Calculated properties

Within DFT-HSE06, the (N_O + V_Al) complex in alpha-Al2O3 (R-3c, no. 167) (charge -3, spin 1/2, about C1 symmetry, nucleus: Al with 1 N at 1.82 Å and 5 O at 1.89 to 2.01 Å, 1.82 Å from the atom with the most spin) (remark: the isotropic part lacks core polarization) is found to have a smallest-magnitude principal component of A(²⁷Al) of -38.2 MHz, an aluminum-27 A-tensor principal value ranked second by magnitude of -40.0 MHz and a largest-magnitude principal value of the ²⁷Al hyperfine tensor of -41.9 MHz.
H_i in wurtzite AlN (charge 0, spin 1/2, about C3v symmetry, nucleus: Al with 4 N at 1.88 to 1.90 Å, 3.96 Å from the atom with the most spin, mean of 3 alike) was studied in DFT-HSE06 (remark: this charge is never the stable one; the isotropic part lacks core polarization), where its smallest-magnitude principal component of A(²⁷Al) equals 24.9 MHz, its aluminum-27 A-tensor principal value ranked second by magnitude equals 25.0 MHz and its largest-magnitude principal value of the ²⁷Al hyperfine tensor equals 33.1 MHz.